Simulation summary

| Compound | Symmetry | System | Theory | DOS near EF (about ±0.4 eV) [states/eV per atom] |
|---|---|---|---|---|
| W3Ti5Si6Ge2 | Pmm2 | As incorporated on the Si sublattice (next to 2 Ge, 4 Si, 3 Ti and 3 W), dopant: As, 16.7% | r²SCAN | 0.460 |